DFT results

[DFT-LDA] CaTl2GeS4 (I-42m) (remark: without LO-TO splitting): highest zone-center phonon = 358 cm⁻¹
[WC] scandium lead titanium oxide Sc2PbTiO6 (R3): calculated smallest direct gap = 2.648 eV
[DFT-LDA] strontium aluminum telluride SrAl2Te4 (P4/nbm), -3% biaxial strain in the (110) plane, other dimensions held: energy relative to the unstrained cell = 17.51 meV/atom, mean in-plane stress, positive in tension = -3.031 GPa
[r2SCAN meta-GGA] barium strontium nickel oxide BaSr2NiO4 (C2/c), at 7.5 GPa: magnetic moment = 0.25 μB per atom
[rVV10] hcp argon, at 4 GPa: volume = 25.4 Å³ per atom
[r2SCAN+D3(BJ)] rubidium potassium sodium fluoride Rb2K3NaF6 (C2) (remark: doubtful: it includes the strain energy of another functional's geometry): formation energy = -2.87 eV per atom
[WC] Sc3CoIn2 intermetallic (P4/mmm), +2.4% biaxial strain in the (110) plane: magnetic moment = 0.05 μB per atom
[PET-MAD-S 1.6 (machine-learned potential)] silver lithium lanthanum phosphide AgLi2LaP2 (P-3m1), +1.5% uniaxial strain along [0001]: volume = 18.3 Å³ per atom